Calculated properties

YbSnF6 in R-3; DFT-HSE06; computed band gap: 0.4 eV
Nb2IrS6 in C2/m; r2SCAN+rVV10; C46: 8.6 GPa
InGaHfCl6 in P312; r2SCAN+rVV10; density-of-states mass of conduction electrons: 7.4 mₑ; Nc at 300 K: 5e+20 per cm³; energy distance from the lowest conduction band to the next: 0.07 eV; effective mass of holes: 1.5 mₑ; effective hole mass for density of states calculations: 2.3 mₑ; effective DOS Nv (T = 300 K): 8.7e+19 per cm³
Mg8Pt2Ge in Immm; DFT-r2SCAN; real part of the dielectric function at 633 nm: -4.4; imaginary part of the dielectric function at 633 nm: 16
Ba3Ti2NbO9 in P-3m1; r2SCAN+U; magnetization M: 0.0 μB per atom
V(SeO3)2 in P2_1/c; r2SCAN+U; atomic volume: 15 Å3/atom
MgHf4Te8 in R-3m; r2SCAN+rVV10; 5d-projected electron count per Hf site in the occupied bands: 2.9; 5s-projected electron count per Te site in the occupied bands: 1.8; centroid of the occupied Te 5s PDOS (EF = 0): -11.83 eV; 5p-projected electron count per Te site in the occupied bands: 4.5; centroid of the occupied Te 5p PDOS (EF = 0): -3.44 eV
Y3Ni3Ge in C2/m; DFT-r2SCAN; minimum Ni–Ge interatomic distance: 2.37 Å; shortest Ni–Ni distance: 2.39 Å; minimum Y–Ni interatomic distance: 2.88 Å
KScSn2Br8 in P2/m; r2SCAN+rVV10; effective electron mass at 5° to the [101] direction: 0.61 mₑ; effective electron mass at 2° to the [10−1] direction: 1.0 mₑ; electron effective mass along [010]: 3.0 mₑ
V5Ru in Cmmm; DFT-r2SCAN; C11: 296 GPa; C12: 214 GPa; C13: 154 GPa; C22: 304 GPa; C23: 155 GPa; C33: 363 GPa
C18H14Cl2PdS2 in P-1; DFT-HSE06; computed smallest valence-to-conduction band separation at the same k-point: 3.39 eV; computed band gap including spin-orbit coupling: 3.35 eV
CsGeH in P2_1/m; r2SCAN + spin-orbit coupling; r²SCAN bandgap including SOC: 0.73 eV
HfV4S8 in P6_3/mmc; DFT-r2SCAN; mean Bader effective charge QB of Hf: 2.20 e; mean Bader effective charge QB of V: 1.41 e; mean Bader effective charge QB of S: -0.98 e
CsRbNpO4 in I4mm; r2SCAN+U; max. atomic-sphere spin moment ms: 0.95 Bohr magnetons
La3Cu4Ag2 in C2/m; DFT-r2SCAN; mean Bader effective charge QB of La: 1.45 e; mean Bader effective charge QB of Cu: -0.66 e; mean Bader effective charge QB of Ag: -0.86 e
Fe5Pt6Ga in Immm; DFT-r2SCAN; 4p-projected electron count per Ga site in the occupied bands: 2.5; centroid of the occupied Ga 4p PDOS (EF = 0): -4.77 eV